α-cristobalite SiO2(101) with 4.9 Q³ silanols/nm², Cl atom (in C2H6ClSi; bonded to Si; accepting 2 H bonds from O) of the adsorbed product of the step O-H* + SiMe3Cl → O-SiMe2Cl* + CH4, θ = 0.61 nm⁻² by PBEsol ΔSCF on r2SCAN+rVV10 geometries (remark: not checked against measurements; the product may have lower forms) -> Cl 2p3/2 core-level shift vs. Si-bonded Cl in gaseous Me3SiCl 0.55 eV
O vacancy in amorphous In–Ga–Zn–O with a cation ratio In:Ga:Zn of 2:1:1, N = 171 atoms, sample 6 by DFT (r2SCAN) (remark: a learned potential made the glass; not checked against measurements) -> E_mean over all locally relaxed O sites − E_min (lowest found), charge state +2 1.30 eV, standard deviation of the energy over all O sites at charge +2, each only locally relaxed 0.71 eV